Simulation summary

the reaction Ir(MeCp)(chd)* → Ir(cyclo[CH2CHCHCHCHCH])(MeCp)* + H* on Ir(211) precovered with 7.7 NH per nm², 1.82 nm² cell, chd: 1,3-cyclohexadiene by harmonic transition-state theory on rev-vdW-DF2 (remark: this method missed its lab check on clean surfaces' barriers; an adsorbate's ring lies on the surface, and has nearly left its metal; the barrier may be far too high, as the path may not begin at the reactant's lowest pose; the barrier may be too low, as DFT didn't follow the whole path; DFT didn't follow the whole path; may be too fast, as any rise to the separated fragments isn't counted) → base-10 logarithm of the forward reaction rate constant in s⁻¹ at 200 °C -2.0, base-10 logarithm of the forward reaction rate constant in s⁻¹ at 300 °C 0.8, base-10 logarithm of the forward reaction rate constant in s⁻¹ at 400 °C 2.7
RhCl(CO)₂* + O* → RhCl(CO)* + CO₂* on Rh(100) by harmonic transition-state theory on rev-vdW-DF2 (remark: this method missed its lab check on barriers; the saddle is only one stage's, and another may be higher; a lower path, on which other bonds change too, may exist; DFT didn't follow the whole path) → log10 of the forward rate constant in site⁻¹ s⁻¹ at 200 °C and unit coverages -1.1, log10 of the forward rate constant in site⁻¹ s⁻¹ at 300 °C and unit coverages 1.4, log10 of the forward rate constant in site⁻¹ s⁻¹ at 400 °C and unit coverages 3.1, log10 of the backward rate constant in site⁻¹ s⁻¹ at 300 °C and unit coverages 5.6
reaction Mo(acac)3* → Mo(CH₃C(O)CC(CH₃)O)(acac)2* + H* on Mo(110) precovered with 9.1 O per nm², 1.75 nm² cell, acac: acetylacetonate by harmonic transition-state theory on RPBE//rev-vdW-DF2 (remark: the barrier may be too high, as the path starts above the reactants' lowest state; may be too fast, as any rise to the separated fragments isn't counted; the reactant is unbound in this method, so this means little) → base-10 logarithm of the forward reaction rate constant in s⁻¹ at 200 °C 5.4, base-10 logarithm of the forward reaction rate constant in s⁻¹ at 300 °C 6.8, base-10 logarithm of the forward reaction rate constant in s⁻¹ at 400 °C 7.8
reaction Ru(cymene)(chd)* → Ru(chd)* + cymene* on Ru(10-15) precovered with 5.9 O per nm², 1.69 nm² cell, chd: 1,3-cyclohexadiene, cymene: p-cymene by harmonic transition-state theory on RPBE//rev-vdW-DF2 (remark: the layer rearranges into a higher form than its reference, and a lower one may exist; an adsorbate's ring lies on the surface, and has nearly left its metal; an adsorbed state may be short-lived; it may split as it lands; the barrier may be far too high, as the path may not begin at the reactant's lowest pose; the search may have missed a lower arrangement of the layer; the path may rise further; only an estimate, as no saddle converged; may be too fast, as any rise to the separated fragments isn't counted; the reactant is unbound in this method, so this means little) → base-10 logarithm of the forward reaction rate constant in s⁻¹ at 200 °C 9.4, base-10 logarithm of the forward reaction rate constant in s⁻¹ at 300 °C 10.1, base-10 logarithm of the forward reaction rate constant in s⁻¹ at 400 °C 10.5